Calculated properties

Q: What does HISS give for tungsten substituting for gallium near the interface of amorphous SiO2 on amorphous InGaZnO4 (0.3 Å from interface 1 on the amorphous InGaZnO4 side) (remark: one site in one model; the glass itself may hold the carrier)?
A: The (+2/+1) charge transition level above the VBM of amorphous InGaZnO4 is 2.78 eV.

Q: What does HISS give for O-deficient site (V_O) with 2 F added, close to the a-HfO2/a-InGaZnO4 interface (5.7 Å from interface 1 on the amorphous HfO2 side) (remark: one site in one model; includes a wider rearrangement of the stack; involves a charge at which the stack's own anions bond to each other; the same calculation in HSE06 missed its lab check)?
A: The (+2/0) charge transition level above the VBM of amorphous InGaZnO4 is 1.77 eV.

Q: What does DFT-r2SCAN give for N on O's site near the interface of amorphous Al2O3 on amorphous InGaZnO4 (1.8 Å into the amorphous InGaZnO4 from interface 2, at a site bonded to 2 In + 2 Zn) (remark: one site in one model; a metastable level in HSE06; the glass itself may hold the carrier; the same calculation in HSE06 missed its lab check)?
A: The (+1/0) charge transition level above the VBM of amorphous InGaZnO4 is 0.54 eV and the (0/-1) charge transition level above the VBM of amorphous InGaZnO4 is 0.82 eV.